formula & space group & theory & correlation contribution to the cohesive energy [eV per atom] \\
\hline
beta-silver bismuth selenide & - & derived from AFQMC on cohesion (with the RPA's size correction) & 2.11 \\
Cu2S & Cmc21 & derived from AFQMC on cohesion (with the RPA's size correction) & 2.00 \\